First-principles data

NbNa₃OF₆ (space group P2₁2₁2₁) was studied in r2SCAN shifted to the HSE06 gap, where its n(0) equals 1.54, its optical permittivity ε_opt equals 2.39, its RI at 589 nm equals 1.56, its long-wavelength birefringence equals 0.100, its birefringence at 589 nm equals 0.108 and its Abbe number V_d equals 54. Within DFT (r2SCAN), RhNb₂Ta (space group Ama2) is found to have a spectral position of the reflectivity minimum of 600 nm and a dip reflectivity R_dip of 64 %. Sr2Pd3In2 (space group C2/m) was studied in DFT (r2SCAN), where its formation energy equals -0.61 eV atom⁻¹. Within DFT (r2SCAN), MnRu5Al6 (space group Immm) (remark: metallic, and in good metals electrons carry most of the heat) is found to have a ratio of bulk to shear moduli (K/G) of 1.66, a longitudinal wave velocity of 6.87 km s⁻¹, a v_t of 3.97 km s⁻¹, a mean sound velocity v_m of 4.41 km s⁻¹, a θ_D of 552 K and a κ_min of 1.5 W/m·K.